Compound & Space group & System & Theory & Theoretical E$_{g}$ [eV] & lab value \\
\hline
In2O3 & P-3m1 & - & HSE06@PBE & 2.0 & In2O3 (Ia-3): band gap = 2.7 eV (300 K, indirect) \\
ordered Ga$_{0.125}$Al$_{0.875}$P & Pm & -1% axial strain in the [010] direction & DFT-LDA & 1.6 & - \\
ordered In$_{0.5}$Ga$_{0.5}$S$_{0.5}$Se$_{0.5}$ & P$\bar{6}$m2 & under biaxial strain of +2% in the (0001) plane, other dimensions fixed & HSE06@PBE & 0.9 & - \\
GaB$_{3}$As$_{4}$ & Pmm2 & - & revTPSS & 0.3 & - \\